Calculated properties

We ran r²SCAN0 on a neutral Fe antisite on the Bi site (Fe_Bi) (site 2 of 3) in monoclinic Fe₄Bi₃LaO₁₂ (Pm, No. 6) (simulation box of 40 atoms) and found that its calculated maximum gap around the Fermi energy is 3.352 eV, its calculated E_gap (HOMO-LUMO) is 3.352 eV, its total magnetic moment per cell is 45 μ_B and its maximum local spin moment is 4.253 μ_B.

We ran PBEsol on orthorhombic Al₈Ir₂V (Immm, No. 71) and found that its incompressibility is 148 GPa.

We ran AM05 on Sn substituting for In (site 2 of 5) in In5GaAs2Sb4 (Cm) (1 in 15) (remark: doubtful: it includes the strain energy of another functional's geometry) and found that its energy of substitution is 0.6 eV.

When the (0001) surface of Ti2VMo2 (R-3m) (13.5 Å film) is calculated with HSEsol, the WF is 3.5 eV.